First-principles data

rev-vdW-DF2 gives CpZrCl3(ads) + Al(CH3)2Cl(ads) → CpZrCl2(ads) + Al(CH3)2Cl2(ads) on Al-terminated D0_23 ZrAl3(110) (remark: further bonds break past the saddle) a zirconium-chlorine distance in the activated complex (bond being broken) of 3.62 Å, a dTS(Cl-Al), forming bond of 3.35 Å, a ν_imag of the transition state (magnitude, slab frozen) of 36 cm^-1, a Bader charge on the adsorbate in the transition state (net) of -2.42 e and a zero-point energy correction to the forward activation energy of 0.01 eV.